Calculations on the (001) surface plane of SnS$_3$ [#11] with band alignment in G0W0 (on r²SCAN's bands) (remark: about 0.3 eV more on a face of like energy) yield an IP (G0W0) of 5.50 eV, an electron affinity χ at the G_0W_0 level of 4.43 eV and an OER overpotential χ(O₂) supplied by the G₀W₀ valence band edge at pH 7 of 0.25 eV.
With r2SCAN meta-GGA, we obtain for Os$_2$Pt [#63] a theoretical band gap of 0.00 eV.
Calculations on Ba$_3$Y$_2$O$_6$ [#139] with derived from a search for surface states (r²SCAN) (remark: may differ on a face or cut of like energy) yield a surface band gap as a percentage of the bulk gap at the semi-local level of 100 %.
Calculations on Fe$_2$Co$_2$Ge [#166] with r2SCAN meta-GGA yield an incompressibility of 200 GPa.
Calculations on the (131) surface of Sr3Tl2Sn [Cmmm] with r2SCAN meta-GGA yield a molecular NH$_3$ adsorption energy (DFT, r2SCAN) of -0.75 eV.
Calculations on Cs2Ga2As2O [C2/m] with r²SCAN+rVV10 yield a magnetic moment of 0.00 μ_B/atom.
Calculations on AlB2-type yttrium diboride with r2SCAN meta-GGA yield a mass density of 5.04 g/cm³, an E$_{compound}$ − E$_{competing}$ phases of -5 meV per atom, a crystal binding energy relative to isolated atoms of 6.13 eV/atom and a total density of states (TDOS) at E$_F$ of 0.28 per eV per atom. Experiment gives it a density of 5.05 g/cm³ (AlB2 type, calculated from lattice parameters).
With r2SCAN meta-GGA, we obtain for InGa$_3$O$_6$ [#8] an E$_{form}$ of -1.92 eV/atom.
Calculations on ScTi$_2$Co$_3$ [#123] with r²SCAN+rVV10 yield a highest magnetic moment on any atom of 1.34 μ_B, a saturation magnetisation μ_0M_s of 0.29 T, a Fermi-level spin polarization magnitude of 71 % and an energy of the lowest non-ferromagnetic order relative to the ferromagnetic state of 43 meV per magnetic atom.
With r2SCAN meta-GGA, we obtain for the (100) surface plane of TiTa$_3$N$_4$ [#221] a surface formation energy of 1.25 J/m2.
Calculations on YPdGa$_3$ [#221] with r²SCAN+rVV10 yield a mass density of 7.57 g/cm³, a crystal binding energy relative to isolated atoms of 4.28 eV/atom and a total density of states (TDOS) at E$_F$ of 0.374 per eV per atom.
With r²SCAN+rVV10, we obtain for Ce$_2$SbTe [#123] (remark: the magnetic order is undecided) a highest magnetic moment on any atom of 1.11 μ_B, a saturation magnetisation μ_0M_s of 0.00 T, a Fermi-level spin polarization magnitude of 0.00 % and an energy of the lowest non-ferromagnetic order relative to the ferromagnetic state of -1 meV per magnetic atom.
Calculations on the (221) surface plane of CuBC$_4$N$_4$ (copper(I) tetracyanoborate) [#215] with r²SCAN+rVV10 (remark: perhaps lowered by a distortion) yield a surface formation energy of 0.44 J/m2.
Calculations on BaSe$_2$S [#113] with r²SCAN+rVV10 yield an incompressibility of 37 GPa.
Calculations on the (011) surface of BaMg10Al2 [Fmmm] with r2SCAN meta-GGA yield a surface formation energy of 0.75 J/m2.
Calculations on the (10$\bar{1}$0) surface plane of Nb$_4$GaC$_2$ [#194] with r2SCAN meta-GGA yield a surface formation energy of 2.39 J/m2.
With r²SCAN+rVV10, we obtain for YIn$_2$S$_4$ [#166] an exfoliation energy per unit area of 17.1 meV/Å² and an E$_{exf}$ (no vdW term) of 4.68 meV/Å².
With the study of doping limits (r²SCAN, against HSE06's band edges), we obtain for Pb5Zr3Ti2O15 [Cm] a p-type Fermi level limit above E$_v$ of 0.96 eV.
With the study of a defect (r²SCAN, against HSE06's band edges), we obtain for interstitial Fe in BiTaO4 [Pnna] an energy of formation of the defect with the Fermi energy at the gap centre, in the growth limit that favours it of 0.46 eV and a formation energy of the interstitial with the Fermi level at midgap, referenced to the pure element of -0.08 eV.
With r2SCAN meta-GGA, we obtain for TiTaSi [#69] an atomic volume of 15.7 Å^3/atom.
Calculations on Co$_4$Al$_3$Sn [#166] with r2SCAN meta-GGA yield a mass density of 7.30 g/cm³, an E$_{compound}$ − E$_{competing}$ phases of 89 meV per atom, a crystal binding energy relative to isolated atoms of 4.43 eV/atom and a total density of states (TDOS) at E$_F$ of 0.24 per eV per atom.
Calculations on the (01$\bar{1}$2) surface plane of Hf$_5$Sn$_2$C$_3$ [#166] with r2SCAN meta-GGA yield a surface formation energy of 1.80 J/m2.
With r2SCAN meta-GGA, we obtain for the (110) surface plane of MgZr$_2$Be$_2$ [#127] a workfunction of 3.68 eV.
With r²SCAN+rVV10, we obtain for the (20-1) surface of C6O2N4F6 [P21/c] a surface formation energy of 0.12 J/m2.
With r²SCAN+rVV10, we obtain for Pb2CdO2I2 [C2/m] a rigidity modulus of 17 GPa and a Young's modulus E of 43 GPa.
With r²SCAN+rVV10, we obtain for Na$_6$ScTa$_3$Si$_6$O$_{24}$ [#1] an E$_{form}$ of -2.95 eV/atom.
With HSEsol, we obtain for Ba$_7$SnAs$_{16}$S$_{32}$ [#1] a theoretical fundamental gap including spin–orbit effects of 2.47 eV, a mass density of 3.75 g/cm³ and an E$_{compound}$ − E$_{competing}$ phases of 63 meV per atom.
Calculations on the (10$\bar{1}$) surface plane of Y$_{16}$Al$_{15}$TiO$_{48}$ [#2] with r2SCAN meta-GGA yield a surface formation energy of 1.65 J/m2.
Calculations on the (01$\bar{1}$1) surface plane of Ni$_2$Ga$_3$ [#164] (slab: large) with the study of adsorption in BEEF-vdW (on RPBE's structures) yield a BEEF-vdW ensemble spread of the H* binding energy of 0.11 eV, a σ(E$_{ads}$) of CO from the BEEF-vdW ensemble of 0.10 eV and a BEEF-vdW ensemble uncertainty in the adsorption energy difference between H and CO of 0.09 eV.
With r2SCAN meta-GGA, we obtain for cubic lead hafnate a mass density of 10.21 g/cm³ and a crystal binding energy relative to isolated atoms of 6.26 eV/atom.
Calculations on Cu$_2$CdSnTe$_3$Se [#8] with HSE06 hybrid DFT yield a theoretical minimum vertical gap between the valence and conduction bands of 0.61 eV and a theoretical fundamental gap including spin–orbit effects of 0.45 eV.
With r²SCAN+rVV10, we obtain for RbCuTe2 [P21/c] a magnetic moment of 0.00 μ_B/atom.